CoNi2Si6 (space group Immm), +1.5% biaxial strain in the (001) plane by PBEsol → longest distance from Si to its first shell of neighbours 2.345 Å, strain normal to the (001) plane -1.005 %
Ta7WC6Si2 (space group Cm), +1.6% uniaxial strain along [001] by PBE → longest distance from Si to its first shell of neighbours 2.610 Å, mean transverse strain -0.545 %
orthorhombic PtSi (space group Pnma), -4.5% biaxial strain in the (001) plane by PBEsol → longest distance from Si to its first shell of neighbours 2.710 Å, strain normal to the (001) plane 5.067 %
ordered Ge$_{0.5}$SiSn$_{0.5}$C (space group Cm, No. 8), +1.5% (100) biaxial strain by PBE → longest distance from Si to its first shell of neighbours 2.057 Å, strain normal to the (100) plane -0.590 %
PtNi$_3$GeSi$_3$ (space group Pm, No. 6), +0.8% (001) biaxial strain by PBE → longest distance from Si to its first shell of neighbours 2.874 Å, strain normal to the (001) plane -0.861 %
tantalum titanium silicide (TaTi$_3$Si$_4$) (space group Pmmm, No. 47), +1.5% [100] uniaxial strain by PBEsol → longest distance from Si to its first shell of neighbours 2.878 Å, mean transverse strain -0.515 %
La3Si2N3O4 (space group Immm) by PBE → longest distance from Si to its first shell of neighbours 1.879 Å
GeSi$_2$N$_4$ (space group Imma, No. 74), +0.8% (001) biaxial strain by PBE → longest distance from Si to its first shell of neighbours 1.941 Å, strain normal to the (001) plane -0.580 %
ordered Zr$_{0.25}$Ti$_{0.75}$Si (space group Pm, No. 6), -1% (001) biaxial strain by PBE → longest distance from Si to its first shell of neighbours 2.874 Å, strain normal to the (001) plane 0.887 %
ordered Si$_{0.5}$Ge$_{0.5}$ (space group Cm, No. 8), +2% (001) biaxial strain by PBE → longest distance from Si to its first shell of neighbours 2.475 Å, strain normal to the (001) plane -0.769 %
cobalt nickel silicide (Co$_3$NiSi$_8$) (space group C2/m, No. 12), -1% [100] uniaxial strain by PBE → longest distance from Si to its first shell of neighbours 2.353 Å, mean transverse strain 0.292 %
TiSi (space group Cmmm), -1.2% biaxial strain in the (100) plane by PBEsol → longest distance from Si to its first shell of neighbours 2.766 Å, strain normal to the (100) plane 1.486 %